- Hf3Sn2Se5Te5 [P1], neutral Se vacancy (site 2 of 5), 30-atom cell, from the pure elements: HSE06+D3(BJ) (remark: doubtful: it includes the strain energy of another functional's geometry) E_form 1.13 eV
- (110) Mg4Rh5Zn surface [P4/mmm, no. 123], 4.3-Å-thick slab: rev-vdW-DF2 DOS within ~0.2 eV of E_F 1.545 states/eV per atom
- Ti3Nb2Ge3 [P63/mcm], Ta substituting for Ti, 1 in 12: PBEsol DOS within ~0.4 eV of E_F 0.741 states/eV per atom
- TiWO3 [C2/m], (100) surface, 10.4 Å film: PBEsol+DMFT largest persistent d-electron local moment in the paramagnet 0.408 μB, max. d-shell μ_inst 1.419 μB, quasiparticle mass enhancement 1.333